Computed values

A Ga atom (bonded to 4 O at 1.84 to 1.89 Å) (the 3rd highest in coupling of 3 such) in amorphous ternary oxide containing indium and gallium in a mole ratio of 1 to 5 (pristine, quenched model 3) was studied in r2SCAN (remark: such values missed their lab check; a learned potential made the glass; the sign means little, as η is near 1), where its C_Q (e²qQ/h) of ⁷¹Ga equals -16.0 MHz and its ηQ equals 0.94.
Within HSE06 on r2SCAN geometries, a Ga atom (bonded to 4 O at 1.83 to 1.86 Å) in amorphous indium gallium zinc oxide with an atomic ratio of In:Ga:Zn = 1:4:1 (pristine, quenched model 4) (remark: such values missed their lab check; a learned potential made the glass) is found to have a C_Q (e²qQ/h) of ⁷¹Ga of -8.8 MHz.
A Ga atom (bonded to 4 O at 1.79 to 1.91 Å) (the higher in coupling of 2 such) in amorphous ternary oxide containing gallium and zinc in a mole ratio of 2 to 1 (pristine, quenched model 7) was studied in r2SCAN (remark: such values missed their lab check; a learned potential made the glass), where its C_Q (e²qQ/h) of ⁷¹Ga equals 19.3 MHz and its ηQ equals 0.71.
Within HSE06 on r2SCAN geometries, a Ga atom (bonded to 4 O at 1.80 to 1.89 Å) (the lower in coupling of 2 such) in amorphous ternary oxide containing indium and gallium in a mole ratio of 2 to 1 (pristine, quenched model 6) (remark: such values missed their lab check; a learned potential made the glass) is found to have a C_Q (e²qQ/h) of ⁷¹Ga of 17.2 MHz.
A Ga atom (bonded to 5 O at 1.90 to 1.96 Å) in amorphous Ga2O3 (a-Ga2O3) (pristine, quenched model 8) was studied in r2SCAN (remark: such values missed their lab check; a learned potential made the glass), where its C_Q (e²qQ/h) of ⁷¹Ga equals 27.9 MHz and its ηQ equals 0.06.
A Ga atom (bonded to 4 O; 3.85 Å from the defect) at interstitial H (charge -1; as H on metal; nearest metals Ga at 1.6 Å, Ga at 2.3 Å, Ga at 2.8 Å, Ga at 2.9 Å and Zn at 3.0 Å) in amorphous ternary oxide containing gallium and zinc in a mole ratio of 5 to 1 was studied in HSE06 on r2SCAN geometries (remark: such values missed their lab check; a learned potential made the glass; usually not the lowest form at this charge), where its C_Q (e²qQ/h) of ⁷¹Ga equals 26.3 MHz.
Within r2SCAN, a Ga atom (bonded to 5 O at 1.89 to 1.98 Å) in amorphous In-Ga-Zn oxide (In:Ga:Zn = 2:3:1) (defect-free, quenched sample 8) (remark: such values missed their lab check; a learned potential made the glass) is found to have a C_Q (e²qQ/h) of ⁷¹Ga of 21.6 MHz and a ηQ of 0.43.
Within HSE06 on r2SCAN geometries, a Ga atom (bonded to 4 O; 3.37 Å from the defect) at interstitial H (charge +1; as a hydroxyl; nearest metals Zn at 2.3 Å, Zn at 2.5 Å, Ga at 2.7 Å, Ga at 3.0 Å and In at 3.0 Å) in InGaZnO4 quenched into the amorphous state at 270 K ps⁻¹ (remark: such values missed their lab check; a learned potential made the glass) is found to have a C_Q (e²qQ/h) of ⁷¹Ga of -18.0 MHz.
A Ga atom (with a share of the trapped electrons; neighbours O at 1.85, 1.87 and 2.02 Å; nearest metal Ga at 2.55 Å; 1.7 Å from the defect) at an O vacancy (charge 0; the missing O was bonded to 2 Ga and 1 Zn; nearest metals Ga at 1.5 Å, Ga at 1.7 Å, Ga at 3.5 Å, Ga at 3.6 Å and Zn at 3.6 Å) in amorphous ternary oxide containing gallium and zinc in a mole ratio of 1 to 1 was studied in r2SCAN (remark: such values missed their lab check; a learned potential made the glass; includes a lasting rearrangement of the glass), where its C_Q (e²qQ/h) of ⁷¹Ga equals 19.9 MHz and its ηQ equals 0.52.
A Ga atom (bonded to 5 O at 1.90 to 2.18 Å) (the lower in coupling of 2 such) in amorphous ternary oxide containing indium and gallium in a mole ratio of 1 to 2 (pristine, quenched model 4) was studied in HSE06 on r2SCAN geometries (remark: such values missed their lab check; a learned potential made the glass), where its C_Q (e²qQ/h) of ⁷¹Ga equals -11.6 MHz.